First-principles data

r2SCAN ΔSCF gives an O atom (neighbours Ga at 1.83 Å (which has 4 O), Ga at 1.87 Å (4 O), Zn at 1.94 Å (3 O); 2.61 Å from the defect) at interstitial H (charge -1; as H on metal; nearest metals Zn at 1.6 Å, Zn at 1.7 Å, Zn at 2.8 Å, Ga at 3.0 Å and Zn at 3.1 Å) in amorphous Ga-Zn mixed oxide with a molar Ga-to-Zn ratio of 2:1 (remark: not checked against measurements; a learned potential made the glass; usually not the lowest form at this charge; without the cell's charged background, about 0.2 eV higher per unit of positive charge) a XPS chemical shift ΔEb of the O 1s level relative to its mean in the defect-free film of 0.12 eV. r2SCAN+rVV10 predicts that the reaction Si-H + HBr → Si-Br + H2 of one molecule with one Si-H bond in Si46N32C26H28 model of a-SiCN:H at 21 at% H (cleavage of one 1.49 Å bond chosen for a low-lying transition state, between an attacked Si bonded to 1 H and 3 C and a leaving H bonded to 1 Si) (remark: this method missed its lab check on reaction energies; the glass is a bond-switching model; this glass's gap and easiest reactions may be those of defects) has a ΔGr (byproduct removed to the gas phase, T = 25 °C, pi = 1 bar for every gas) of -0.97 eV, a ΔGr (byproduct removed to the gas phase, T = 400 °C, pi = 1 bar for every gas) of -0.88 eV and a ΔGr (byproduct removed to the gas phase, T = 900 °C, pi = 1 bar for every gas) of -0.79 eV. harmonic transition-state theory on r2SCAN+rVV10//rev-vdW-DF2 gives the reaction chd* → cyclo[CH2CHCHCHCHCH]* + H* on Ir(111) precovered with 2.9 CH2CHCH2 per nm² (1.03 nm² cell, chd: 1,3-cyclohexadiene) (remark: the same calculation in rev-vdW-DF2 missed its lab check on clean surfaces' barriers; the layer rearranges into a higher form than its reference, and a lower one may exist; any barrier to entering the layer is left out; may be too fast, as any rise to the separated fragments isn't counted) a log10 of the probability of reaction per impinging gas molecule at 300 °C, provided the layer does not block it of 0.0. DFT-HSE06 gives Sc_Mg–Sc_Mg in magnesium oxide (MgO) (Fm-3m) (charge 0, spin 1, about D2h symmetry, nucleus: O with 6 Mg at 2.08 to 2.11 Å, 4.67 Å from the atom with the most spin, mean of 4 alike) a ¹⁷O A_iso of -0.42 MHz, a ¹⁷O anisotropic hfi parameter (A∥ − a)/2 of -0.12 MHz, a ¹⁷O quadrupolar coupling constant CQ of 0.16 MHz, an EFG asymmetry parameter η of 0.26 and a N↑ − N↓ in the atom's Voronoi cell of 0.001 electrons. rev-vdW-DF2 gives the band of the O-H stretch of hydrogen-bonded OH bonded to Si (one mode per cell) at the reacting site after the step O-MoCl3(OH)* + H2O → O-MoCl2(OH)2* + HCl (earlier: MoCl5 binds at O-H and loses Cl as HCl, then H2O replaces the grafted group's Cl with OH, releasing HCl) on α-cristobalite SiO2(101) with 4.9 single silanols per nm² (1.6 nm² cell) (remark: the product may have lower forms) a bond length averaged over the stretching bonds of 0.985 Å. harmonic transition-state theory on RPBE//rev-vdW-DF2 predicts that the reaction Ru(C2H5)Cp(CO)2* → Ru(C2H5)(CO)2* + (Cp)* on Ru(10-15) precovered with 8.9 CO per nm² (1.69 nm² of surface per periodic cell) (remark: the barrier may be far too high, as the path may not begin at the reactant's lowest pose; any barrier to entering the layer is left out; DFT didn't follow the whole path; may be too fast, as any rise to the separated fragments isn't counted) has a log10 of the probability of reaction per impinging gas molecule at 300 °C, provided the layer does not block it of -42.7. rev-vdW-DF2 predicts that the band of the bend of OH bonded to two Al (the 2nd highest in wavenumber of 3 such; one mode per cell) at the reacting site after the step O-H* + O-Hf(OH)3* → (O)2Hf(OH)2* + H2O (earlier: HfCl4 binds at O-H and loses Cl as HCl, then H2O replaces the grafted group's Cl with OH, releasing HCl (three times)) on hydroxylated α-Al2O3(0001), with 15.3 bridging OH per nm² (1.4 nm² cell) (remark: not checked against measurements; the product may have lower forms) has an infrared band strength per cell for out-of-plane polarisation of 0.0 km/mol. CCSD(T) with a fixed core hole on r2SCAN+rVV10 geometries gives a C atom (bonded to 2 H and 2 C; one of 2 alike) of gaseous tetrahydrofuran (THF) (isolated molecule) a C 1s BE shift from C with 4 bonded H neighbors in CH4 vapor of -0.05 eV. DD-r2SCAN predicts that H_i–N_O in bixbyite indium oxide (net magnetization 0 μB (q = +2), 1 μB (q = +1), metastable geometry for q = +2) (remark: one charge is never the lowest (negative U); a lower electronic state was found; one vibration describes it poorly; from an extrapolated curve; such barriers missed their lab check, and real ones can be far lower) has a classical activation energy for electron capture at charge +2, from the CC diagram of 0.33 eV and a Marcus barrier for electron capture in charge state +2 of 0.06 eV. r2SCAN+rVV10 predicts that a single Pb adatom on the Hf(0001) surface (remark: this method missed its lab check on barriers; the slab's magnetism may be an artefact) has a minimum activation energy for surface diffusion by hopping of 0.162 eV. detailed balance with unit sticking on rev-vdW-DF2 predicts that the MoOI3–MoSi2(110) adsorption system (tetragonal substrate, molybdenum/silicon surface termination) (remark: this method missed its lab check on binding energies) has a desorption rate constant at 200 °C, log10(k/s⁻¹) of -38.3, a desorption rate constant at 300 °C, log10(k/s⁻¹) of -28.2 and a desorption rate constant at 400 °C, log10(k/s⁻¹) of -21.2. G0W0@ωB97X-D3(BJ)//ωB97X-D3(BJ) gives gaseous AlCl(NHMe) (name: chloro(methylamido)aluminium) (remark: not checked against measurements) an EB of occupied level 1 (numbered from the HOMO, degenerate levels grouped) of 8.5 eV, an EB of occupied level 2 (numbered from the HOMO, degenerate levels grouped) of 9.5 eV, an EB of occupied level 3 (numbered from the HOMO, degenerate levels grouped) of 11.9 eV, an EB of occupied level 4 (numbered from the HOMO, degenerate levels grouped) of 12.7 eV, an EB of occupied level 5 (numbered from the HOMO, degenerate levels grouped) of 13.8 eV and an EB of occupied level 6 (numbered from the HOMO, degenerate levels grouped) of 14.9 eV. PBEsol on r2SCAN+rVV10 geometries predicts that a free-standing (110) film of 6 cation layers cut from tetragonal (P42/nmc) ZrO2 (indexed on a 3.6 × 3.6 × 5.2 Å cell, with 2 NH3 taken up on each face per 26 Å² cell) (remark: not checked against measurements; the bare film is only metastable; it may have no barrier to the lower form; only metastable) has a mean NH3 uptake energy per molecule, relative to the adsorbate-free film (negative if downhill) of -0.902 eV. RPBE//rev-vdW-DF2 predicts that the reaction NiCp(NO)* → Ni(Cp)* + NO* on Si-terminated NiSi2(111) precovered with 15.6 Ni per nm² (1.15 nm² of surface per periodic cell) (remark: it binds differently on the clean surface) has a coverage-induced shift of the transition-state energy from its clean-surface value, both relative to the gas phase of -0.31 eV. RPBE on rescaled r2SCAN geometries gives a freestanding 0.22-nm-thick (0001)-oriented thin film of rhenium (Re) (P63/mmc) (1-atom-thick layer) (remark: the relaxation wasn't fully converged) a largest local magnetic moment on any atom of 0.83 μB and a net total of the atom-resolved magnetic moments (1-atom cell) of 0.83 μB. DFT-r2SCAN predicts that a Ti vacancy in a stack of amorphous ZrO2 between TiN(001) electrodes with 5.2 more O per nm² (in the interfacial atomic layer of the electrode at interface 1, 5 N and 1 O nearest neighbours, areal density 8.6×10¹³ cm⁻²) (remark: one site in one model; includes another atom's leaving its site) has a minimum O–N separation across the vacancy of 2.99 Å. DFT-r2SCAN gives Mn on Ti's site in anatase TiO2 (I41/amd) (net spin 2 μB at charge +1 and 3 μB at charge 0) (remark: the same atoms are lower as another defect; the spin is unsure; may be a broken-symmetry spin state; such barriers missed their lab check, and real ones can be far lower) a classical activation energy for electron capture at charge +1, from the CC diagram of 0.62 eV. DFT-PBEsol predicts that Zn_1 on monolayer MoSe2 (remark: the same calculation in r2SCAN+rVV10 missed its lab check on metal adatoms) has a ΔE_ads from the free atom (negative = exothermic) of -0.176 eV. RPA@PBEsol//r2SCAN+rVV10 predicts that the reaction HF(g) → HF(surface, split or whole) on 4H-SiC(000-1) with one H on each top C atom, after adsorbing 1.0 HF per nm² (simulation cell with a 0.98 nm² cross-section parallel to the surface) (remark: r2SCAN+rVV10 missed its lab check on metals; a rebuilt layer, which a real surface needn't reach; on the hexagonally stacked one of this polytype's two terraces) has a mean reaction energy between zero coverage and this coverage of -0.72 eV. DFT-r2SCAN gives H interstitial in amorphous In-Hf-O (In:Hf = 5:1) (site average) (remark: a learned potential made the glass; not checked against measurements; some of its traps are shallow in r2SCAN, and may ionise in a larger cell) an energy of a hydroxyl with two nearby trapped electrons relative to the hydride in charge state -1 of -0.37 eV. r2SCAN+rVV10 predicts that the reaction S-H* + InMe3 → S-InMe2* + CH4 (first ligand exchange) on zinc-blende ZnS(110), with one H2S for each top Zn, a third of them split into SH and H (cell cross-section 1.22 nm² parallel to the surface) (remark: not checked against measurements) has a reactant adsorption energy (negative if bound) of -0.90 eV, an energy of the separated products relative to the separated reactants of -2.67 eV, a reaction energy from separated reactants to adsorbed products, before desorption of -2.86 eV and a desorption energy of the gaseous product of 0.19 eV. ωB97M-V/SMD//B3LYP-D4 with 12 explicit outer waters predicts that the formation of [Pt(CH2N5)2(H2O)2] from [Pt(CH3N5)(OH)(H2O)2]⁺ and CH2N5⁻ in aqueous solution with loss of H2O (ligand, in any protonation state: 5-aminotetrazolate) (remark: this method missed its lab check; the method's mean absolute error on like measurements is 2.5 log units) has a log10 of the stability constant at 25 °C of 12.4 and a standard Gibbs free energy of reaction at 25 °C of -70.8 kJ/mol. DFT-HSE06 gives Sc_Al–Sc_Al in wurtzite aluminum nitride (most stable geometry for each charge state) (remark: not checked against measurements) a P_min (q = 0), lowest principal value of the elastic dipole tensor Pij (P > 0 for expansion) of 12.1 eV, an intermediate eigenvalue of the elastic dipole tensor in charge state 0 (positive for lattice expansion) of 21.8 eV and a highest principal component of the elastic dipole tensor, P_max (charge state 0, positive for expansion of the host) of 22.2 eV. ωB97M-V//ωB97X-D3(BJ) predicts that the gas-phase protolysis Nb(NH2)F4 + NH3 → Nb(NH2)2F3 + HF has an Eckart tunnelling factor κ at 100 °C for the highest TS of 1, an Eckart tunnelling factor κ at 200 °C for the highest TS of 1, an Eckart tunnelling factor κ at 300 °C for the highest TS of 1 and an Eckart tunnelling factor κ at 400 °C for the highest TS of 1. r2SCAN+rVV10 predicts that RuO4 on θ-TaN(0001) with a full NH layer in place of the next N layer (1.12 intact molecules per nm²) (remark: not checked against measurements; an idealized termination; a bond of the surface opens) has an E_slab+ads − E_slab − E_ads,free of -3.25 eV. PBEsol on HSE06 geometries predicts that S on P's site next to a vacancy of Ga in zinc-blende GaP (F-43m) (charge 0, spin 1, about C3v symmetry, nucleus: Ga with 4 P at 2.36 Å, 4.59 Å from the atom with the most spin, mean of 6 alike) has a N↑ − N↓ in the atom's Voronoi cell of 0.000 electrons. harmonic transition-state theory on RPBE//rev-vdW-DF2 predicts that adsorbed Hf(CH3) reacting with adsorbed H to give adsorbed Hf and adsorbed CH4 on Si-terminated HfSi(210) (axes b < c < a) (remark: the saddle is only one stage's, and another may be higher; DFT didn't follow the whole path) has a log10 of the reverse reaction rate per site in s⁻¹ at unit coverages and 300 °C of 11.1. harmonic transition-state theory on r2SCAN+rVV10//rev-vdW-DF2 predicts that the reaction RhCl(PF3)2* → Rh(PF3)2* + Cl* on Rh(111) precovered with 23.5 B per nm² (1.57 nm² cell) (remark: the same calculation in rev-vdW-DF2 missed its lab check on clean surfaces' barriers; the layer has a lower arrangement that the search missed; the surface itself rearranges; the search may have missed a lower arrangement of the layer; no saddle, and the path may rise further; the slab's lower magnetic state isn't used; may be too fast, as any rise to the separated fragments isn't counted) has a log10 of the reaction probability per incident gas molecule at 300 °C of 0.0. DFT-HSE06 gives Al on Hf's site next to F on O's site in HfZrO4 (Pc) (polar orthorhombic phase, Hf and Zr in alternate (001) planes, charge -1, spin 1/2, on the O site with 2 Hf and 1 Zr at a mean 2.11 Å, about C1 symmetry, nucleus: Zr with 7 O at 2.04 to 2.30 Å, 3.55 Å from the atom with the most spin) (remark: hardly checked against measurements for such a metal; much of the isotropic part may be the PAW potential's error; the isotropic part is numerically unsure by about 3 MHz; the orbital term is left out, and may be large; the isotropic part lacks core polarization) a zirconium-91 principal hyperfine coupling (smallest in magnitude) of -8.29 MHz, an intermediate-magnitude principal value of the ⁹¹Zr hyperfine tensor of -9.49 MHz and a ⁹¹Zr hyperfine interaction tensor eigenvalue of greatest magnitude of -10.6 MHz. harmonic transition-state theory on rev-vdW-DF2 gives the reaction Co(Me-amd)2* → Co(Me-amd)* + Me-amd* on Co/Si-terminated CoSi(100) precovered with 6.4 Cl per nm² (1.56 nm² cell, Me-amd: N,N'-dimethylacetamidinate) (remark: this method missed its lab check on clean surfaces' barriers; the barrier may be far too high, as the path may not begin at the reactant's lowest pose; no saddle, and the path may rise further; may be too fast, as any rise to the separated fragments isn't counted; DFT didn't follow the whole path) a log10 of the forward rate constant in s⁻¹ at 200 °C of 7.0, a log10 of the forward rate constant in s⁻¹ at 300 °C of 8.1, a log10 of the forward rate constant in s⁻¹ at 400 °C of 8.9 and a log10 of the probability of reaction per impinging gas molecule at 300 °C, provided the layer does not block it of 0.0. LAK ΔSCF on r2SCAN geometries gives the nearest metal to an H on metal at an O vacancy holding one H (charge -1; with two electrons trapped on metals) in amorphous multicomponent oxide with In, Ga and Zn cations in a mole ratio of 1:4:1 (remark: not checked against measurements; a learned potential made the glass; some sites may ionize in a larger cell; some sites include a lasting rearrangement of the glass; most sites are probably less stable than at charge +1) a 1-standard-deviation spread of the Ga 2p XPS chemical shift over the 19 sites at which that atom is gallium of 0.30 eV and a 1-standard-deviation spread of the Zn 2p XPS chemical shift over the 6 sites at which that atom is zinc of 0.42 eV. r2SCAN ΔSCF gives v_F–La_Ca in fluorite calcium fluoride (charge 0, atom: F with 3 Ca at 2.39 Å and 1 La at 2.42 Å, 2.4 Å from the defect) (remark: such values missed their lab check, which had only other elements) a ΔEB(F 1s) relative to the perfect crystal of 0.23 eV, an initial-state contribution to the F 1s core-level shift relative to the perfect crystal of 0.49 eV and a ΔEB(F 1s) due to final-state effects (vs. the pristine host) of -0.26 eV.